* reaction Rh(EtCp)(cod)* → Rh(EtCp)* + cod* on Rh(211) precovered with 11.2 H per nm², 1.78 nm² cell, cod: 1,5-cyclooctadiene: harmonic transition-state theory on RPBE//rev-vdW-DF2 (remark: an adsorbate's ring lies on the surface, and has nearly left its metal; the barrier may be too high, as the path starts above the reactants' lowest state; a lower path, on which other bonds change too, may exist; DFT didn't follow the whole path; may be too fast, as any rise to the separated fragments isn't counted; the reactant is unbound in this method, so this means little) log10(k_1/s⁻¹), forward step, T = 200 °C -6.6, log10(k_1/s⁻¹), forward step, T = 300 °C -3.2, log10(k_1/s⁻¹), forward step, T = 400 °C -0.8
* CH₃CO(ads) → CH₃C(ads) + O(ads) on the Ir(100) surface: harmonic transition-state theory on r²SCAN+rVV10//rev-vdW-DF2 (remark: the same calculation in rev-vdW-DF2 missed its lab check on barriers) log10(k_1/s⁻¹), forward step, T = 200 °C 7.0, log10(k_1/s⁻¹), forward step, T = 300 °C 8.0, log10(k_1/s⁻¹), forward step, T = 400 °C 8.8, log10 of the reverse rate constant in s⁻¹ at 300 °C, per site at unit coverages 5.5
* the reaction Ru(EtCp)(dmpd)* → Ru(CH3C(CH2)CHC(CH2)CH2)(EtCp)* + H* on Ru(10-15) precovered with 1.2 dmpd per nm², 1.69 nm² cell, dmpd: 2,4-dimethylpentadienyl: harmonic transition-state theory on optB88-vdW//rev-vdW-DF2 (remark: the same calculation in rev-vdW-DF2 missed its lab check on clean surfaces' barriers; may be too fast, as any rise to the separated fragments isn't counted) log10(k_1/s⁻¹), forward step, T = 200 °C 5.7, log10(k_1/s⁻¹), forward step, T = 300 °C 6.9, log10(k_1/s⁻¹), forward step, T = 400 °C 7.7
* the reaction CH3N* → CH3* + N* on Al-terminated NiAl(100): harmonic transition-state theory on RPBE//rev-vdW-DF2 log10(k_1/s⁻¹), forward step, T = 200 °C -3.3, log10(k_1/s⁻¹), forward step, T = 300 °C -0.2, log10(k_1/s⁻¹), forward step, T = 400 °C 2.0, log10 of the reverse rate constant in s⁻¹ at 300 °C, per site at unit coverages -9.3
* surface dissociation AlH₂(N(CH₃)₃)* → AlH₂* + N(CH₃)₃* on RuAl(110) with Al/Ru termination: harmonic transition-state theory on r²SCAN+rVV10//rev-vdW-DF2 (remark: the same calculation in rev-vdW-DF2 missed its lab check on barriers; the slab's lower magnetic state isn't used) log10(k_1/s⁻¹), forward step, T = 200 °C -6.1, log10(k_1/s⁻¹), forward step, T = 300 °C -2.8, log10(k_1/s⁻¹), forward step, T = 400 °C -0.5, log10 of the reverse rate constant in s⁻¹ at 300 °C, per site at unit coverages 2.5
* dissociation of adsorbed CH₃CH₂I into adsorbed C₂H₅ and I on C₆H₆-precovered Mo(110) (1.7 C₆H₆ per nm²), simulation cell of 1.75 nm² in the surface plane: harmonic transition-state theory on optB88-vdW//rev-vdW-DF2 (remark: the same calculation in rev-vdW-DF2 missed its lab check on clean surfaces' barriers; further bonds break past the saddle) log10(k_1/s⁻¹), forward step, T = 200 °C 13.0, log10(k_1/s⁻¹), forward step, T = 300 °C 12.9, log10(k_1/s⁻¹), forward step, T = 400 °C 12.8, log10 of the reverse rate constant in s⁻¹ at 300 °C, per site at unit coverages -3.5
* Al(N(CH₃)₂)Br* → Al(N(CH₃)₂)* + Br* on the Al-terminated D0_23-ZrAl₃(110) surface: harmonic transition-state theory on RPBE//rev-vdW-DF2 log10(k_1/s⁻¹), forward step, T = 200 °C 7.1, log10(k_1/s⁻¹), forward step, T = 300 °C 8.1, log10(k_1/s⁻¹), forward step, T = 400 °C 8.7, log10 of the reverse rate constant in s⁻¹ at 300 °C, per site at unit coverages 11.0